crystal & system & theory & remark & activation energy for migration of the Si–vacancy pair on Mo sites along [-111] [eV] & activation energy for migration of the Si–vacancy pair on Mo sites along [1-12] [eV] \\
\hline
interfacial diffusion of Si at the Mo(110)/TiN(111) coincidence interface with Ti-terminated TiN & matched at 14:13 surface cells, rotated by 0.8°, TiN strained by 0.2% and -2.7% & r2SCAN & this method missed its lab check; an idealized interface & 1.38 & 1.38 \\